Simulation summary

crystal  space group  functional  band center of the strongest IR absorption [cm⁻¹]  IR intensity of the most intense mode [km/mol]  total infrared intensity [km/mol]  highest longitudinal-optic (LO) polar mode frequency [cm⁻¹]
Er3CuSnS7  P6_3, #173  r²SCAN  204  1127  4481  401
Ba6Te5Se  C2/m  r²SCAN+rVV10 and r²SCAN  102  328  1795  147
hafnium(IV) fluoride (HfF4)  P4_2/m, #84  r²SCAN  482  319  1871  648
K3VS4  Pnma  r²SCAN+rVV10 and r²SCAN  487  507  1903  517
CsTmCdTe3  Cmcm, #63  r²SCAN+rVV10 and r²SCAN  96  241  700  177
Ba3SrSi8O8N8  P1  r²SCAN  924  3441  26015  1088
Cu2BeSiSe4  I-42m, #121  r²SCAN  359  1599  2401  522
Cd2Sn2SbP3  C2, #5  r²SCAN+rVV10 and r²SCAN  298  452  2482  344
CuAl5Se8  C2, #5  r²SCAN  298  897  4487  426
trirutile magnesium tantalate  -  r²SCAN  277  3993  13483  884
BaAg2RuF8  P2/m  r²SCAN and HSE06  571  764  2898  637
BaYMgNbO6  P1, #1  r²SCAN  283  1420  10028  760